First-principles data

ordered ZnTe0.5S0.5 (Cm, #8) by BSE on r²SCAN -> S K-edge XLD 0.12 Mb, BSE core-exciton binding energy of the first S K-edge peak -2.3 eV
CaZn7O8 (P3m1, #156) by DFT-r2SCAN -> ΔH_f -1.79 eV/atom
TlAlGeSiO6 (I4_1/a, #88), (001) surface by DFT-r2SCAN -> E_surf 1.07 J/m2
K2OsF6 (P-3m1) by r²SCAN+rVV10 (remark: the magnetic order is undecided) -> largest site-resolved magnetic moment 1.03 μ_B, volume magnetization μ_0M 0.00 T, FM stabilisation energy against the most favourable competing order -1 meV per magnetic atom
Mo2B (dimolybdenum boride) (I4/m, #87) by DFT-r2SCAN -> ΔH_f -0.33 eV/atom; vs lab value: Mo2B (I4/mcm): formation enthalpy -25.5 kcal/mol (298 K)
Ti2MoC2O (P6_3/mmc, #194) by DFT-PBEsol -> bulk modulus K 285 GPa
alpha-perfluoromethane (C2/c, #15) by rev-vdW-DF2 -> density ρ 2.18 g/cm³, formation energy ΔE_cp relative to the most competing phases -1079 meV/atom
Mg3GaN (Pm-3m, #221) by DFT-r2SCAN -> ΔH_f -0.45 eV/atom
Mg3Rh4Al (R-3m, #166), (10-11) surface by DFT-r2SCAN -> E_surf 2.04 J/m2
BeInAlSiAs4 (I-4, #82) by r²SCAN+rVV10 -> G-modulus 47 GPa, Young's modulus E 117 GPa
Fe9AsTe7 (P4mm, #99) by DFT-r2SCAN -> G-modulus 17 GPa, Young's modulus E 41 GPa
CuCd2AlTe4 (I-4) by r²SCAN+rVV10 -> density ρ 5.61 g/cm³, formation energy ΔE_cp relative to the most competing phases 3 meV/atom, cohesive energy per atom 3.02 eV/atom
Sn18Ge5 (I-43m, #217), temperature: 300 by Boltzmann equation in PET-MAD, on a structure that the potential relaxed and DFT didn't -> direction-averaged lattice thermal conductivity at 300 K from the phonon BTE with a machine-learning interatomic potential 4.79 W/m-K, lattice thermal conductivity along the most conductive direction at 300 K from the Boltzmann transport equation with a machine-learned potential 4.79 W/m-K, smallest eigenvalue of κ_lat (ML potential, phonon BTE, T = 300 K) 4.79 W/m-K, max/min LTC anisotropy at 300 K (MLIP-BTE) 1.00, mean phonon thermal conductivity κ_ph at 300 K for isotopically pure material (Boltzmann transport, machine-learned force field) 4.85 W/m-K, phonon ⟨Γ/ω⟩ at 300 K (MLIP, BTE) 1.11 %
B8 magnesium telluride, (11-20) surface by r²SCAN+rVV10 -> E_surf 0.58 J/m2
HfZn2Al (P4/mmm, #123), (113) surface by DFT-PBEsol -> E_surf 2.02 J/m2
BiCrO3 (C2/c) by r²SCAN+U -> total magnetic moment per atom 0.00 μ_B/atom; vs lab value: saturation moment per atom 0.01 μB (in a saturating field, approximate weak net moment of antiferromagnet, below 120 K)
cubic KSF (Fm-3m, #225) by DFT-r2SCAN -> total magnetic moment per atom 0.00 μ_B/atom
RbBaSnNbO6 (P6_3mc, #186) by DFT-r2SCAN -> G-modulus 55 GPa, Young's modulus E 142 GPa
Sc2B2C (R-3m, #166), (01-15) surface by DFT-r2SCAN -> WF 3.65 eV
LuPd2Ag2 (Cmmm, #65) by DFT-r2SCAN -> ΔH_f -0.59 eV/atom
BaGaON (Cmce) by DFT-r2SCAN -> total magnetic moment per atom 0.00 μ_B/atom
Hf2BeB3 (P6/mmm, #191) by DFT-r2SCAN -> total magnetic moment per atom 0.00 μ_B/atom
InSbSeS2 (R-3m, #166) by r²SCAN+rVV10 -> ΔH_f -0.48 eV/atom
Cs4HfSe4 (P-43n) by r²SCAN+rVV10 -> total magnetic moment per atom 0.00 μ_B/atom
ZrOsTe (F-43m) by DFT-r2SCAN -> total magnetic moment per atom 0.00 μ_B/atom
rock-salt protactinium carbide, spin-orbit: if heavy by Eliashberg theory (on r²SCAN's linear response, with PBEsol's spin-orbit correction) -> ξ_0 (clean limit, r2SCAN + any SOC correction) 77 nm, spread of the SC gap Δ(k) over the FS (r2SCAN, incl. any SOC correction) 81 %, λ⟨ω²⟩ (r2SCAN, with any SOC correction) 689 meV²
Be2Si2C3 (I-4m2, #119), carriers: electrons by a thermal average over PBEsol's bands (fitted to HSE06's) -> conduction-band conductivity mass m*_σ based on HSE06 band energies 0.308 m₀
WTeSe (P6_3mc, #186), carriers: holes by PBEsol, with HSE06's band energies -> percentage of hole resistivity due to acoustic phonon scattering (rounded to the nearest 5%) 40 %, valence-band DOS mass m*_DOS based on HSE06 band energies 0.75 m₀
TiSn3O8 (Pc, #7), start: r²SCAN, carriers: electrons by G₀W₀@r²SCAN -> smallest principal electron effective mass (G₀W₀) 0.23 m₀, maximum eigenvalue of the G0W0 electron effective mass tensor 6.64 m₀, assured electron DOS mass m_de from one-shot GW 0.51 m₀, N_v*K* (electrons, G_0W_0) 1.6, assured Fermi surface complexity factor for electrons from G0W0 1.6
Li2V2SeS3 (Pmc21) by r²SCAN+rVV10 -> total magnetic moment per atom 0.00 μ_B/atom
Ga8Ge2O15 (C2/m, #12), wavelength: 633, thickness: 10 by DFT-r2SCAN -> lowest of the three principal plasma energies 0.84 eV, ratio of the second-largest to the largest principal plasma energy 0.25, transparency bandwidth above the lowest plasmon energy 2.77 eV, R(633 nm) 23 %, plasmonic figure of merit −ε′/ε″ at 633 nm 0.00, lightness L* 36
CsPdTe (Pnma, #62) by DFT-r2SCAN -> ΔH_f -0.82 eV/atom